First-principles data

| compound | case | theory | remark | out-of-plane polarization in the film's middle as a share of the bulk's [%] |
|---|---|---|---|---|
| shorted Hf$_{0.5}$Zr$_{0.5}$O$_{2}$-based FeCAP (Pca21 phase, (111) orientation) with Pt(111) electrodes | 6 cation planes thick, ordered alloy, fcc Pt strained to fit the film, abrupt single-domain model, polarization counted from cubic fluorite, with Si in place of all the outermost cations at its top interface, polarized away from the top interface | r2SCAN+rVV10 | not checked against measurements; an electrode reconstructed; the film became distorted at an interface | 52 |